rhombohedral AsI3 (R-3): calculated and measured properties

Formation energy: measured: -58.2 kJ/mol, or -0.151 eV/atom (formation enthalpy, D0_5, trigonal, 298 K); -57 kJ/mol, or -0.148 eV/atom (formation enthalpy, 298 K) | calculated: r2SCAN+D4 -0.199 eV/atom; r²SCAN -0.209 eV/atom
Band gap: measured: 2.08 eV (293 K, indirect, optical absorption) | calculated: HSE06 2.87 eV; r²SCAN 2.44 eV; r2SCAN+D4 2.31 eV